At the r²SCAN+rVV10 level, AuBrCl2Rb4 in No. 139 shows an electric field gradient Vzz at Br of -0.141 ×10²¹ V/m², a Br-site field-gradient asymmetry parameter of 0.00, a modulus of the bromine nuclear quadrupole coupling e²Qq/h of 1.05 MHz, a highest zero-field quadrupole resonance frequency of the Br nuclei of 0.525 MHz, an electric field gradient Vzz at Cl of 0.054 ×10²¹ V/m² and a Cl-site field-gradient asymmetry parameter of 0.00.
At the r²SCAN+U level, Ba3Ti2O6 in I4/mmm shows an electric field gradient Vzz at Ti of 5.88 ×10²¹ V/m², a Ti-site field-gradient asymmetry parameter of 0.00, a modulus of the titanium nuclear quadrupole coupling e²Qq/h of 35.1 MHz and a highest zero-field quadrupole resonance frequency of the Ti nuclei of 7.52 MHz.